At the r2SCAN+rVV10 level, a (210) slab of erbium lead hydride (ErPbH) (space group P4/nmm) shows a surface energy σ of 0.98 J/m2. At the AFQMC on cohesion (against r2SCAN) level, chalcopyrite SnMgAs2 shows an AFQMC correction to the cohesive energy of 0.04 eV per atom.